HSE06 predicts that SrCo₁₂O₁₉ [P6₃/mmc, #194] has a computed bandgap of 0.9 eV.
RPBE predicts that HfTi₃N₄(100) surface [Pm3̄m, #221] has a RPBE adsorption energy of H of -0.074 eV.
Measurements on ScF3 (Pm-3m) find a formation enthalpy of -1629.2 kJ/mol (298 K). r2SCAN+rVV10 gives ScF₃ [Pm3̄m, #221] (spin-restricted) a ΔE_f of -4.3 eV per atom.
r2SCAN gives the (11-22) surface of Lu8Y7ScO24 [P-3m1] a surface energy γ of 1.5 J m⁻².
r2SCAN gives Y₂Hf₂O₇ [Imm2, #44] (spin-restricted) a volumetric mass density of 7.57 g/cc and a cohesive energy (E_coh) of 7.53 eV per atom.
r2SCAN+rVV10 predicts that Zn₂Sn₂As₃P [C2, #5] has a volumetric mass density of 5.34 g/cc, an E_hull (compound itself excluded from the hull) of 2 meV atom⁻¹ and a cohesive energy (E_coh) of 3.13 eV per atom.
PBEsol gives Sc₅Zr₃N₈ [R3̄m, #166] a ΔE_f of -2.1 eV per atom.
r2SCAN gives perovskite CaTcO₃(100) surface a surface energy γ of 1.6 J m⁻².
HSE06 gives BeCdSi₂Sb₄ [I4̄, #82] a net magnetization of 0.0 μB/atom.
r2SCAN gives MnPd₂(010) surface [Pnma, #62] a workfunction of 4.5 eV.
r2SCAN gives Y₄Zn₃In(011̄2) surface [R3̄m, #166] a surface energy γ of 1.2 J m⁻².
r2SCAN+rVV10 gives AgZn₂InS₄(102) surface [I4̄, #82] a surface energy γ of 0.6 J m⁻².
the study of doping limits (r2SCAN+rVV10, against HSE06's band edges) gives chalcopyrite AgInSe₂ an n-type doping limit (E_CBM − E_F) of -0.12 eV and a p-type pinning level E_pin − E_VBM of -0.02 eV.
r2SCAN predicts that Sm₂OS₂(011) surface [P2₁/c, #14] (remark: about 0.8 eV more on a face of like energy; 4f levels left out) has a CBM depth below vacuum (semi-local functional) of 2.69 eV and an E_vac − E_VBM (semilocal DFT) of 5.47 eV.
r2SCAN+rVV10 predicts that ScZnIn2 [P4/mmm] has a net magnetization of 0.0 μB/atom.
HSE06 gives NaAlSe₂ [I4/mcm, #140] a computed minimum direct band gap of 3.62 eV.